Calculated properties

| crystal | symmetry | system | theory | remark | result |
|---|---|---|---|---|---|
| ScInN$_{2}$ | Pmm2 | (001) in-plane biaxial strain of +1.5% | DFT-PBE | - | electron effective mass 0.19 electron masses |
| zinc-blende silicon carbide | - | - | DFT-r2SCAN | doubtful: it includes the strain energy of another functional's geometry | energy relative to the P63mc (form 1) structure 0.01 meV/atom |
| ScVZn$_{2}$ | P4/mmm | ferromagnetic (001) planes stacked antiferromagnetically | DFT (LDA) | doubtful: it includes the strain energy of another functional's geometry | energy relative to the ferromagnetic start -7.32 meV per V atom |
| ordered ZnS0.25Se0.25Te0.5 | #38 | - | PBE0 | - | calculated smallest direct gap 2.317 eV |
| LuScSi$_{2}$Se$_{7}$ | C2 | P = 8 GPa | DFT-r2SCAN | - | hole mass (harmonic mean over directions) 0.370 m_e |
| TaNI | - | 2D slab | PW91 | - | density of states within about 0.2 eV of the Fermi level 0.749 states/eV per atom |
| NaLi2CuO2 | I4mm | +3% biaxial strain in the (001) plane | DFT-PBEsol | - | volume 12 Å³ per atom |
| Ba$_{2}$SrTi$_{3}$O$_{9}$ | Amm2 | (001) in-plane biaxial strain of +0.8% | DFT-PBEsol | - | lattice constant a 3.967 Å; lattice constant b 5.651 Å; lattice constant c 16.77 Å; density 5.741 g/cm³; mean distance to the nearest neighbour 2.071 Å; shortest distance from Ti to its first shell of neighbours 1.872 Å |